According to TASK, O interstitial near SiO$_{2}$ on polar-face 4H-SiC (0.3 Å into the 4H-SiC from interface 1 (4H-SiC Si face (0001) against SiO$_{2}$), q=0 bonding 1 C + 1 Si, q=-2 bonding 4 Si) (remark: one site in one model; its depth differs with its charge; the same calculation in HSE06 missed its lab check) has an effective electron correlation energy, U_eff, of the defect in charge state -1 of -5.10 eV.